Relaxed structures from a DFT study of SiH3SiHSiH3 adsorbed on Si-terminated IrSi(011) (axes b < a < c) precovered with 7.6 Si per nm²

They can include metastable forms and reference structures, such as a clean host or a free molecule. Learned potentials proposed many of the starting structures, and made any amorphous part.

A slab (H7Ir48Si63), relaxed in rev-vdW-DF2 with the first 48 atoms held:
118
Lattice="13.176 0 0 -5.5698 11.9409 0 0 0 27.5" pbc="T T F"
Si 6.923 2.416 6
Si -0.296 2.818 6
Si 2.237 5.401 6
Si 8.194 5.803 6
Si -2.449 8.386 6
Si 3.507 8.788 6
Si 6.04 11.371 6
Si -1.179 11.774 6
Ir 0.398 0.6 6.788
Ir 4.62 2.107 6.788
Ir 8.888 3.585 6.788
Ir -0.066 5.092 6.788
Ir 4.201 6.571 6.788
Ir 8.423 8.078 6.788
Ir -0.485 9.556 6.788
Ir 3.737 11.063 6.788
Ir 6.696 0.194 7.05
Ir 10.963 1.672 7.05
Ir 2.009 3.179 7.05
Ir 6.277 4.657 7.05
Ir -2.677 6.164 7.05
Ir 1.59 7.643 7.05
Ir 5.812 9.15 7.05
Ir -3.096 10.628 7.05
Si 2.703 0.961 7.837
Si 8.66 1.364 7.837
Si 11.193 3.947 7.837
Si 3.973 4.349 7.837
Si 6.506 6.932 7.837
Si -0.713 7.334 7.837
Si 1.82 9.917 7.837
Si 7.777 10.319 7.837
Si 12.434 0.724 8.916
Si 5.215 1.126 8.916
Si 7.747 3.709 8.916
Si 0.528 4.111 8.916
Si 3.061 6.694 8.916
Si 9.018 7.096 8.916
Si -1.625 9.68 8.916
Si 4.331 10.082 8.916
Ir 10.131 0.415 9.704
Ir 1.222 1.894 9.704
Ir 5.444 3.401 9.704
Ir 9.712 4.879 9.704
Ir 0.758 6.386 9.704
Ir 5.025 7.864 9.704
Ir -3.929 9.371 9.704
Ir 0.339 10.849 9.704
Ir 7.536 1.521 9.942
Ir 3.309 0.006 10.027
Ir -1.372 2.988 10.022
Ir 2.846 4.503 9.961
Ir 7.109 5.969 10.029
Ir -1.835 7.485 9.965
Ir 2.418 8.951 10.031
Ir 6.651 10.469 9.953
Si 3.519 2.298 10.748
Si 9.526 2.642 10.697
Si -1.166 5.283 10.741
Si 4.825 5.63 10.727
Si 7.321 8.267 10.73
Si 2.647 11.248 10.725
Si -4.55 11.606 10.721
Si 0.139 8.615 10.754
Si 0.081 2.013 11.819
Si 6.021 2.496 11.825
Si 8.56 4.989 11.799
Si 1.344 5.501 11.845
Si 3.849 7.977 11.814
Si -3.334 8.432 11.808
Si -0.798 10.97 11.83
Si 5.157 11.435 11.829
Ir 6.768 0.258 12.493
Ir 5.853 9.185 12.548
Ir 2.058 3.235 12.583
Ir -2.628 6.228 12.595
Ir -3.099 10.661 12.747
Ir 10.993 1.701 12.849
Ir 8.329 2.731 12.774
Ir 3.623 5.725 12.829
Ir 7.449 11.671 12.849
Ir 4.1 1.234 12.898
Ir -0.594 4.232 12.894
Ir 6.282 4.687 12.87
Ir 7.884 7.181 12.875
Ir 1.586 7.693 12.931
Ir -1.036 8.75 12.876
Ir 3.199 10.181 12.891
Si 1.794 0.997 13.596
Si 10.266 3.962 13.563
Si 5.575 6.976 13.588
Si 9.108 0.473 13.707
Si 4.413 3.455 13.746
Si -0.31 6.468 13.727
Si 0.882 10.033 13.686
Si 8.237 9.389 13.775
Si 5.502 0.205 14.63
Si 9.106 6.009 14.639
Si 4.51 9.107 14.646
Si 0.714 3.159 14.66
Si -2.404 9.607 14.742
Si 12.21 1.021 14.809
Si 7.54 3.968 14.777
Si 2.831 6.958 14.838
Si 7.479 1.494 14.958
Si 2.761 4.433 15.021
Si -2.081 7.241 15.032
Si 6.537 10.419 14.971
H 0.639 8.79 16.44
H 3.5 0.065 16.923
Si -2.008 10.507 16.864
Si 0.097 9.672 17.524
H 1.054 10.797 17.753
H 9.237 8.188 17.921
H 8.147 10.362 17.88
Si -3.755 9.646 18.196
H -0.015 8.863 18.778
H -3.447 9.828 19.648

A slab (H7Ir48Si63), relaxed in rev-vdW-DF2 with the first 48 atoms held:
118
Lattice="13.176 0 0 -5.5698 11.9409 0 0 0 27.5" pbc="T T F"
Si 6.923 2.416 6
Si -0.296 2.818 6
Si 2.237 5.401 6
Si 8.194 5.803 6
Si -2.449 8.386 6
Si 3.507 8.788 6
Si 6.04 11.371 6
Si -1.179 11.774 6
Ir 0.398 0.6 6.788
Ir 4.62 2.107 6.788
Ir 8.888 3.585 6.788
Ir -0.066 5.092 6.788
Ir 4.201 6.571 6.788
Ir 8.423 8.078 6.788
Ir -0.485 9.556 6.788
Ir 3.737 11.063 6.788
Ir 6.696 0.194 7.05
Ir 10.963 1.672 7.05
Ir 2.009 3.179 7.05
Ir 6.277 4.657 7.05
Ir -2.677 6.164 7.05
Ir 1.59 7.643 7.05
Ir 5.812 9.15 7.05
Ir -3.096 10.628 7.05
Si 2.703 0.961 7.837
Si 8.66 1.364 7.837
Si 11.193 3.947 7.837
Si 3.973 4.349 7.837
Si 6.506 6.932 7.837
Si -0.713 7.334 7.837
Si 1.82 9.917 7.837
Si 7.777 10.319 7.837
Si 12.434 0.724 8.916
Si 5.215 1.126 8.916
Si 7.747 3.709 8.916
Si 0.528 4.111 8.916
Si 3.061 6.694 8.916
Si 9.018 7.096 8.916
Si -1.625 9.68 8.916
Si 4.331 10.082 8.916
Ir 10.131 0.415 9.704
Ir 1.222 1.894 9.704
Ir 5.444 3.401 9.704
Ir 9.712 4.879 9.704
Ir 0.758 6.386 9.704
Ir 5.025 7.864 9.704
Ir -3.929 9.371 9.704
Ir 0.339 10.849 9.704
Ir 7.535 1.522 9.944
Ir 3.308 0.005 10.041
Ir -1.373 2.988 10.021
Ir 2.845 4.501 9.97
Ir 7.11 5.969 10.03
Ir -1.835 7.489 9.967
Ir 2.42 8.951 10.03
Ir 6.652 10.469 9.954
Si 9.526 2.643 10.698
Si -1.169 5.286 10.736
Si 4.826 5.631 10.728
Si 7.323 8.266 10.733
Si 0.144 8.615 10.748
Si 2.648 11.248 10.723
Si -4.548 11.605 10.72
Si 3.515 2.301 10.75
Si 0.082 2.02 11.816
Si 6.021 2.497 11.826
Si 8.559 4.992 11.8
Si 1.345 5.496 11.844
Si 3.854 7.977 11.814
Si -3.334 8.446 11.818
Si -0.803 10.965 11.83
Si 5.156 11.438 11.83
Ir 6.763 0.251 12.491
Ir 5.854 9.186 12.548
Ir 2.056 3.234 12.621
Ir -2.632 6.23 12.595
Ir 8.326 2.728 12.773
Ir 3.625 5.723 12.829
Ir -3.091 10.659 12.817
Ir 7.447 11.671 12.838
Ir 4.102 1.233 12.891
Ir 10.995 1.705 12.851
Ir -0.599 4.235 12.886
Ir 6.284 4.689 12.873
Ir 7.884 7.189 12.884
Ir 1.592 7.691 12.922
Ir -1.033 8.74 12.869
Ir 3.202 10.183 12.887
Si 1.787 0.992 13.572
Si 10.263 3.962 13.56
Si 5.574 6.98 13.593
Si 9.11 0.475 13.705
Si -0.305 6.465 13.722
Si 0.889 10.024 13.674
Si 4.416 3.456 13.752
Si 8.221 9.398 13.774
Si 5.507 0.208 14.627
Si 9.107 6.01 14.64
Si 4.521 9.126 14.647
Si 0.675 3.189 14.672
Si 12.234 1.028 14.8
Si 7.545 3.966 14.777
Si 2.842 6.966 14.833
Si -2.308 9.607 14.772
Si 7.484 1.496 14.963
Si 2.76 4.436 15.028
Si -2.072 7.23 15.033
Si 6.549 10.437 14.996
H 2.251 1.146 16.189
H 0.861 8.767 16.412
Si -1.814 10.419 16.92
H 4.409 1.653 17.186
Si 3.229 0.741 17.259
Si 0.377 9.735 17.45
H 1.306 10.905 17.481
H -2.763 9.628 17.786
H 2.559 0.913 18.587
H 0.402 9.053 18.781

A slab (H7Ir48Si63), relaxed in rev-vdW-DF2 with the first 48 atoms held:
118
Lattice="13.176 0 0 -5.5698 11.9409 0 0 0 27.5" pbc="T T F"
Si 6.923 2.416 6
Si -0.296 2.818 6
Si 2.237 5.401 6
Si 8.194 5.803 6
Si -2.449 8.386 6
Si 3.507 8.788 6
Si 6.04 11.371 6
Si -1.179 11.774 6
Ir 0.398 0.6 6.788
Ir 4.62 2.107 6.788
Ir 8.888 3.585 6.788
Ir -0.066 5.092 6.788
Ir 4.201 6.571 6.788
Ir 8.423 8.078 6.788
Ir -0.485 9.556 6.788
Ir 3.737 11.063 6.788
Ir 6.696 0.194 7.05
Ir 10.963 1.672 7.05
Ir 2.009 3.179 7.05
Ir 6.277 4.657 7.05
Ir -2.677 6.164 7.05
Ir 1.59 7.643 7.05
Ir 5.812 9.15 7.05
Ir -3.096 10.628 7.05
Si 2.703 0.961 7.837
Si 8.66 1.364 7.837
Si 11.193 3.947 7.837
Si 3.973 4.349 7.837
Si 6.506 6.932 7.837
Si -0.713 7.334 7.837
Si 1.82 9.917 7.837
Si 7.777 10.319 7.837
Si 12.434 0.724 8.916
Si 5.215 1.126 8.916
Si 7.747 3.709 8.916
Si 0.528 4.111 8.916
Si 3.061 6.694 8.916
Si 9.018 7.096 8.916
Si -1.625 9.68 8.916
Si 4.331 10.082 8.916
Ir 10.131 0.415 9.704
Ir 1.222 1.894 9.704
Ir 5.444 3.401 9.704
Ir 9.712 4.879 9.704
Ir 0.758 6.386 9.704
Ir 5.025 7.864 9.704
Ir -3.929 9.371 9.704
Ir 0.339 10.849 9.704
Ir 6.652 10.476 9.942
Ir 3.314 0.003 10.023
Ir 7.532 1.517 9.96
Ir -1.38 2.983 10.029
Ir 2.851 4.5 9.965
Ir 7.105 5.965 10.031
Ir -1.838 7.484 9.953
Ir 2.425 8.962 10.028
Si 3.521 2.298 10.741
Si 9.511 2.644 10.727
Si -1.168 5.282 10.729
Si 7.334 8.263 10.724
Si 0.136 8.621 10.721
Si 2.636 11.254 10.746
Si -4.534 11.598 10.697
Si 4.826 5.63 10.754
Si 0.07 2.003 11.799
Si 6.03 2.516 11.844
Si 8.535 4.991 11.814
Si 1.352 5.447 11.808
Si 3.888 7.983 11.83
Si -3.333 8.45 11.829
Si -0.803 10.967 11.819
Si 5.137 11.451 11.825
Ir -2.636 6.199 12.547
Ir 5.884 9.213 12.491
Ir 6.744 0.249 12.58
Ir 2.058 3.242 12.594
Ir 1.586 7.675 12.749
Ir 8.309 2.74 12.83
Ir -1.041 8.686 12.85
Ir -3.067 10.656 12.849
Ir 7.445 11.686 12.775
Ir 4.092 1.245 12.893
Ir 10.967 1.701 12.87
Ir -0.606 4.196 12.875
Ir 6.272 4.707 12.93
Ir 3.65 5.764 12.876
Ir 7.885 7.195 12.89
Ir 3.216 10.188 12.896
Si 1.776 0.976 13.564
Si 10.261 3.99 13.588
Si 0.911 9.953 13.597
Si 9.099 0.469 13.745
Si 4.376 3.481 13.727
Si 5.568 7.047 13.685
Si 8.224 9.428 13.706
Si -0.253 6.403 13.775
Si 0.617 3.023 14.638
Si 9.195 6.121 14.645
Si 4.619 9.161 14.628
Si 5.401 0.172 14.658
Si 2.284 6.622 14.742
Si 12.226 0.983 14.778
Si 7.516 3.972 14.839
Si -1.852 9.976 14.811
Si 7.446 1.447 15.018
Si 2.606 4.255 15.032
Si -1.955 7.432 14.969
Si 6.595 10.449 14.957
H 5.329 5.812 16.439
Si 2.679 7.523 16.864
H 2.614 9.023 16.92
Si 4.787 6.694 17.523
H 5.741 7.823 17.745
H 0.745 5.208 17.924
H -0.34 7.384 17.883
Si 0.932 6.665 18.199
H 4.679 5.889 18.779
H 1.241 6.847 19.65

A slab (H7Ir48Si63), relaxed in rev-vdW-DF2 with the first 48 atoms held:
118
Lattice="13.176 0 0 -5.5698 11.9409 0 0 0 27.5" pbc="T T F"
Si 6.923 2.416 6
Si -0.296 2.818 6
Si 2.237 5.401 6
Si 8.194 5.803 6
Si -2.449 8.386 6
Si 3.507 8.788 6
Si 6.04 11.371 6
Si -1.179 11.774 6
Ir 0.398 0.6 6.788
Ir 4.62 2.107 6.788
Ir 8.888 3.585 6.788
Ir -0.066 5.092 6.788
Ir 4.201 6.571 6.788
Ir 8.423 8.078 6.788
Ir -0.485 9.556 6.788
Ir 3.737 11.063 6.788
Ir 6.696 0.194 7.05
Ir 10.963 1.672 7.05
Ir 2.009 3.179 7.05
Ir 6.277 4.657 7.05
Ir -2.677 6.164 7.05
Ir 1.59 7.643 7.05
Ir 5.812 9.15 7.05
Ir -3.096 10.628 7.05
Si 2.703 0.961 7.837
Si 8.66 1.364 7.837
Si 11.193 3.947 7.837
Si 3.973 4.349 7.837
Si 6.506 6.932 7.837
Si -0.713 7.334 7.837
Si 1.82 9.917 7.837
Si 7.777 10.319 7.837
Si 12.434 0.724 8.916
Si 5.215 1.126 8.916
Si 7.747 3.709 8.916
Si 0.528 4.111 8.916
Si 3.061 6.694 8.916
Si 9.018 7.096 8.916
Si -1.625 9.68 8.916
Si 4.331 10.082 8.916
Ir 10.131 0.415 9.704
Ir 1.222 1.894 9.704
Ir 5.444 3.401 9.704
Ir 9.712 4.879 9.704
Ir 0.758 6.386 9.704
Ir 5.025 7.864 9.704
Ir -3.929 9.371 9.704
Ir 0.339 10.849 9.704
Ir 6.652 10.477 9.942
Ir 3.314 0.003 10.023
Ir 7.532 1.517 9.961
Ir -1.38 2.983 10.029
Ir 2.851 4.5 9.965
Ir 7.104 5.965 10.031
Ir -1.838 7.484 9.953
Ir 2.426 8.962 10.028
Si 3.521 2.298 10.741
Si 9.511 2.645 10.727
Si -1.169 5.282 10.73
Si 7.333 8.263 10.724
Si 0.137 8.621 10.721
Si 2.635 11.254 10.747
Si -4.534 11.598 10.697
Si 4.826 5.63 10.754
Si 0.07 2.004 11.799
Si 6.03 2.516 11.845
Si 8.535 4.992 11.814
Si 1.353 5.447 11.808
Si 3.888 7.984 11.83
Si -3.333 8.45 11.829
Si -0.803 10.968 11.819
Si 5.137 11.451 11.825
Ir -2.637 6.199 12.547
Ir 5.884 9.213 12.492
Ir 6.744 0.249 12.583
Ir 2.058 3.242 12.595
Ir 1.587 7.676 12.748
Ir 8.309 2.74 12.829
Ir -1.041 8.686 12.848
Ir -3.067 10.657 12.849
Ir 7.445 11.686 12.774
Ir 4.093 1.246 12.894
Ir 10.968 1.702 12.87
Ir -0.606 4.196 12.875
Ir 6.272 4.707 12.931
Ir 3.65 5.764 12.876
Ir 7.885 7.196 12.89
Ir 3.217 10.189 12.897
Si 1.776 0.976 13.563
Si 10.261 3.99 13.588
Si 0.911 9.953 13.596
Si 9.099 0.47 13.745
Si 4.376 3.482 13.727
Si 5.568 7.047 13.686
Si 8.224 9.429 13.706
Si -0.253 6.404 13.774
Si 0.616 3.023 14.639
Si 9.195 6.122 14.645
Si 4.619 9.161 14.63
Si 5.4 0.174 14.659
Si 2.283 6.621 14.742
Si 12.227 0.982 14.777
Si 7.517 3.972 14.839
Si -1.85 9.976 14.809
Si 7.448 1.448 15.021
Si 2.606 4.255 15.033
Si -1.953 7.433 14.971
Si 6.596 10.45 14.959
H 5.33 5.812 16.438
Si 2.68 7.522 16.864
H 2.614 9.021 16.921
Si 4.789 6.694 17.522
H 5.742 7.823 17.745
H 0.769 5.196 17.941
H -0.343 7.357 17.871
Si 0.937 6.658 18.199
H 4.683 5.888 18.778
H 1.238 6.861 19.649

A slab (H7Ir48Si63), relaxed in rev-vdW-DF2 with the first 48 atoms held:
118
Lattice="13.176 0 0 -5.5698 11.9409 0 0 0 27.5" pbc="T T F"
Si 6.923 2.416 6
Si -0.296 2.818 6
Si 2.237 5.401 6
Si 8.194 5.803 6
Si -2.449 8.386 6
Si 3.507 8.788 6
Si 6.04 11.371 6
Si -1.179 11.774 6
Ir 0.398 0.6 6.788
Ir 4.62 2.107 6.788
Ir 8.888 3.585 6.788
Ir -0.066 5.092 6.788
Ir 4.201 6.571 6.788
Ir 8.423 8.078 6.788
Ir -0.485 9.556 6.788
Ir 3.737 11.063 6.788
Ir 6.696 0.194 7.05
Ir 10.963 1.672 7.05
Ir 2.009 3.179 7.05
Ir 6.277 4.657 7.05
Ir -2.677 6.164 7.05
Ir 1.59 7.643 7.05
Ir 5.812 9.15 7.05
Ir -3.096 10.628 7.05
Si 2.703 0.961 7.837
Si 8.66 1.364 7.837
Si 11.193 3.947 7.837
Si 3.973 4.349 7.837
Si 6.506 6.932 7.837
Si -0.713 7.334 7.837
Si 1.82 9.917 7.837
Si 7.777 10.319 7.837
Si 12.434 0.724 8.916
Si 5.215 1.126 8.916
Si 7.747 3.709 8.916
Si 0.528 4.111 8.916
Si 3.061 6.694 8.916
Si 9.018 7.096 8.916
Si -1.625 9.68 8.916
Si 4.331 10.082 8.916
Ir 10.131 0.415 9.704
Ir 1.222 1.894 9.704
Ir 5.444 3.401 9.704
Ir 9.712 4.879 9.704
Ir 0.758 6.386 9.704
Ir 5.025 7.864 9.704
Ir -3.929 9.371 9.704
Ir 0.339 10.849 9.704
Ir 7.535 1.52 9.942
Ir 3.306 0.002 10.04
Ir -1.373 2.988 10.023
Ir 2.846 4.503 9.959
Ir 7.109 5.968 10.028
Ir -1.835 7.489 9.964
Ir 2.419 8.95 10.032
Ir 6.651 10.468 9.95
Si 3.518 2.298 10.742
Si 9.524 2.642 10.7
Si -1.167 5.285 10.733
Si 4.824 5.63 10.726
Si 7.323 8.265 10.729
Si 0.142 8.613 10.749
Si 2.648 11.249 10.72
Si -4.552 11.602 10.729
Si 0.078 2.006 11.816
Si 6.019 2.489 11.823
Si 8.555 4.985 11.799
Si 1.343 5.499 11.842
Si 3.849 7.972 11.813
Si -3.337 8.444 11.815
Si -0.806 10.959 11.828
Si 5.157 11.432 11.828
Ir 6.762 0.247 12.488
Ir 5.855 9.184 12.543
Ir 2.06 3.232 12.575
Ir -2.633 6.222 12.581
Ir 10.986 1.698 12.846
Ir 8.323 2.727 12.777
Ir 3.622 5.724 12.829
Ir -3.097 10.652 12.817
Ir 4.096 1.222 12.886
Ir -0.599 4.222 12.878
Ir 6.276 4.682 12.865
Ir 7.881 7.18 12.877
Ir 1.586 7.688 12.938
Ir -1.038 8.736 12.864
Ir 3.198 10.174 12.881
Ir 7.446 11.676 12.853
Si 1.787 1.002 13.597
Si 10.263 3.958 13.563
Si 5.574 6.974 13.588
Si 9.105 0.465 13.704
Si 4.409 3.446 13.739
Si -0.308 6.451 13.722
Si 0.884 10.023 13.678
Si 8.223 9.386 13.778
Si 5.491 0.185 14.629
Si 0.704 3.158 14.648
Si 9.102 5.994 14.633
Si 4.515 9.112 14.638
Si 12.204 1.033 14.813
Si 7.519 3.96 14.782
Si 2.84 6.959 14.843
Si -2.317 9.598 14.773
Si 7.466 1.482 14.945
Si 2.755 4.431 15.006
Si -2.082 7.217 15.011
Si 6.536 10.423 14.976
H 3.518 1.708 16.638
H 1.325 0.69 16.95
Si -2.048 10.4 16.97
Si 2.764 0.643 17.366
H -0.637 10.189 17.431
H 8.395 8.863 17.58
Si -3.44 8.967 18.232
H -2.841 7.6 18.319
H 2.835 0.913 18.836
H -3.62 9.502 19.617
